Calculated properties

SnSO4 (P21/m)
functional: r2SCAN+rVV10
net magnetization: 0.0 Bohr magnetons per atom

MgCoIrS₄ (Imma)
functional: r2SCAN
net magnetization: 0.0 Bohr magnetons per atom

AgCu₂TaSe₄ (P-42m)
functional: r2SCAN
net magnetization: 0.0 Bohr magnetons per atom

PdAlO₂ (R-3m)
functional: r2SCAN
net magnetization: 0.0 Bohr magnetons per atom

CaLa₅ (C2/m)
functional: r2SCAN
net magnetization: 0.0 Bohr magnetons per atom

Y₄RuGe₈ (P-1)
functional: r2SCAN
net magnetization: 0.0 Bohr magnetons per atom

Na₇CN₂ (P-3m1)
functional: r2SCAN
net magnetization: 0.0 Bohr magnetons per atom

NbTcN (P4/mmm)
functional: r2SCAN
net magnetization: 0.0 Bohr magnetons per atom

V₂MnCo₂NiSb₃ (Imm2)
functional: r2SCAN
net magnetization: 0.7 Bohr magnetons per atom

Sc₂MgB₆ (Cmmm)
functional: r2SCAN
net magnetization: 0.0 Bohr magnetons per atom

LaFe6Pt2TlSb24 (R-3)
functional: r2SCAN
net magnetization: 0.0 Bohr magnetons per atom

NbSbF10 (P-1)
functional: r2SCAN+rVV10
net magnetization: 0.0 Bohr magnetons per atom

CrBe7 (Fm-3m)
functional: r2SCAN
net magnetization: 0.0 Bohr magnetons per atom

U₈VMo₂Tc (Pmmm)
functional: LDA
net magnetization: 0.0 Bohr magnetons per atom

Al2CN (P-4m2)
functional: r2SCAN
net magnetization: 0.0 Bohr magnetons per atom

ScZrB2N (R3m)
functional: r2SCAN
net magnetization: 0.0 Bohr magnetons per atom